Computed values

Ba2NF in R-3m
functional: DFT-r2SCAN
remark: doubtful
average high-frequency dielectric constant: 4.817
mean long-wavelength refractive index: 2.195

K2TlAsCl6 in R3, -0.8% biaxial strain in the (11-20) plane
functional: DFT-r2SCAN
lowest Γ-point phonon frequency excluding acoustic modes (imaginary reported as negative): 42.92 1/cm